Ti6Bi2N (P-3m1) by r²SCAN => states at Fermi level with spin-orbit coupling 0.85 per eV per atom